DFT results

With v2-sregTM, we obtain for Zn3Ga2Ge3N8 (Cmm2) an electronic density of states near the Fermi level (within about 0.4 eV) of 0.038 states/eV per atom.

Calculations on Si substituting for Cu (next to 4 Al and 4 Cu) in beta1-Cu3Al (Fm-3m) (1 in 24) with r2SCAN+rVV10 yield a substitution energy E_sub of 0.80 eV.

Calculations on a film with its surfaces parallel to the (100) planes of MgPt2In (about 8 Å thick ({110} on the underlying tetragonal axes), with Sn for the outermost In) with optB86b-vdW (remark: doubtful) yield an electronic density of states near the Fermi level (within about 0.2 eV) of 0.345 states/eV per atom.

With r2SCAN meta-GGA, we obtain for Ca3PdIn3Ge2 (P31m) an electronic density of states near the Fermi level (within about 0.4 eV) of 0.309 states/eV per atom.

Calculations on the (0 1 0) arsenopyrite-type iridium pernitride surface (9.8 Å film) with DFT (PBEsol) yield a WF of 4.94 eV.

With SevenNet-0 (machine-learned potential), we obtain for V2PdAu5 (I4/mmm) a modulus of rigidity (Hill average) of 18.58 GPa, an E_Hill of 53.06 GPa, a maximum zone-centre phonon frequency ω_max of the modelled cell of 165.5 cm^-1, a polycrystalline Poisson's ratio ν (Hill average) of 0.428, a longitudinal sound speed in the polycrystalline material of 3.175 km/s and a transverse sound velocity v_t of the polycrystalline aggregate of 1.127 km/s.

Calculations on a Ru_{Rh} center in Mg5RhAg (P4/mmm) (1 in 4) with BEEF-vdW yield an electronic density of states near the Fermi level (within about 0.4 eV) of 0.418 states/eV per atom.

Calculations on the (001) surface of IrPt8 (I4/mmm) (5.8 Å film) with r2SCAN+SOC yield a WF of 5.64 eV.